When the reaction NO* → N* + O* on Al/Cu-terminated θ-CuAl2(101) is calculated with harmonic transition-state theory on rev-vdW-DF2 (remark: this method missed its lab check on barriers), the log10(kf/s⁻¹) at 200 °C is 12.6, the log10(kf/s⁻¹) at 300 °C is 12.7 and the log10(kf/s⁻¹) at 400 °C is 12.7.
When Ge on La's site in hexagonal La2O3 (P-3m1) (charge -2, spin 1/2, about C1 symmetry, nucleus: O with 1 Ge at 1.94 Å and 3 La at 2.37 to 2.55 Å, 1.94 Å from the atom with the most spin) is calculated with DD-PBE0 on HSE06 geometries (remark: this charge is never the stable one), the isotropic ¹⁷O hyperfine constant A_iso is -7.34 MHz, the A_dip(¹⁷O) (A∥ = A_iso + 2A_dip) is -10.0 MHz, the CQ(¹⁷O) is -2.66 MHz and the N↑ − N↓ in the atom's Voronoi cell is 0.072 electrons.